DFT results

Compound & Space group & Case & Theory & Remark & Surface energy γ [J/m²] \\
\hline
In2AlAs3 & Cc & (010)-oriented surface, t_film = 19.2 Å & MACE-MPA-0 (machine-learned potential) & - & 0.53 \\
Na2CuInP2 & P-4m2 & (001) surface, 21.3 Å film & PBE & - & 0.24 \\
TiMoN2 & P-3m1 & (10-10) surface, 7.3 Å film & PBE & doubtful: it includes the strain energy of another functional's geometry & 2.16 \\
W2CoB2 & Immm & (100)-oriented surface, t_film = 6.3 Å & PBEsol & - & 4.23 \\